Crystal, Space group, System, Theory, Remark, Result
Ca4Po3S, Pm-3m, -, PBEsol+SOC, -, mean atomic volume 31 A^3/atom
MgNb2Ti, P4/mmm, -, LAK, -, mean atomic volume 19 A^3/atom
Sc2TaNbGe2, P-4m2, -, MACE-MPA-0 (machine-learned potential), doubtful: the cell is unstable against strain in DFT, B0 117 GPa
CdBeSSe, #115, -, DFT-PBEsol, without LO-TO splitting, maximum zone-center phonon frequency (no LO-TO splitting) 539 cm⁻¹
Al3P2As, #44, -, GFN1-xTB (tight binding), -, Voigt–Reuss–Hill shear modulus 35.41 GPa; Hill Young's modulus EH 90.80 GPa; Poisson's ratio (Voigt–Reuss–Hill average) 0.282; Vickers hardness (empirical model) 5.347 GPa; polycrystalline longitudinal sound velocity 6.439 km/s; transverse acoustic velocity vT in polycrystalline form 3.547 km/s
OsPt5, #65, -, DFT-PBEsol, -, B0 307 GPa
Ga2S2Te, #109, -1.5% [100] uniaxial strain, DFT-PBEsol, -, lowest optical-branch frequency at the BZ center (negative for an imaginary mode) 47.47 cm⁻¹; average ε∞ 6.882; direction-averaged n(0) 2.623
Mg3ZnSi4O12, C2, -, DFT-PBEsol, -, mean atomic volume 14 A^3/atom
ordered Rb0.25K0.5Na0.25I, #10, -, DFT-HSE06, without LO-TO splitting, maximum zone-center phonon frequency (no LO-TO splitting) 125 cm⁻¹
ordered Mg0.5Hg0.5Se, #122, -1% [001] uniaxial strain, DFT-PBEsol, -, lowest optical-branch frequency at the BZ center (negative for an imaginary mode) 28.01 cm⁻¹
Pd3AgCu2, #164, -, DFT-PBEsol, -, ρ(300 K) 3 uOhm cm
ordered RbMg0.5Cd0.5F3, #225, -, PET-MAD-S 1.6 (machine-learned potential), -, enthalpy of formation -3.2 eV per atom